Calculated properties

crystal  space group  case  functional  remark  substitution energy [eV]
TiGeSi  Fdd2  gallium substituting for silicon (Ga_Si), site fraction 1/12  DFT-PBEsol  -  0.4
Ge₃SiO₈  C2  aluminum substituting for germanium (Al_Ge) (site 2 of 2), site fraction 1/6  DFT-PBE  doubtful: it includes the strain energy of another functional's geometry  -1.5
Ti₂CO  R3̄m  phosphorus substituting for carbon (P_C), site fraction 1/7  DFT-PBEsol  -  2.0
intermetallic TiNiSn  I4̄m2  iridium substituting for nickel (Ir_Ni), 1-in-8 doping, with +0.75% equibiaxial strain parallel to (001)  MACE-MPA-0+D3(BJ) (machine-learned potential)  -  -0.1
NbP (niobium phosphide)  I4₁md  tungsten substituting for niobium (W_Nb), site fraction 1/18  revTPSS  doubtful: it includes the strain energy of another functional's geometry  1.1
SiC  Imm2  B substituting for C, under +2.25% of biaxial strain in the (110) plane, 1 in 16  DFT-PBE  doubtful  1.9
Sn₃Si₅ (tin silicide)  P1  arsenic substituting for silicon (As_Si) (site 4 of 5), site fraction 1/20  DFT-PBEsol  -  0.3
NbSnS₄ (niobium tin sulfide)  P3m1  iron substituting for niobium (Fe_Nb), site fraction 1/4  rev-vdW-DF2  doubtful  2.2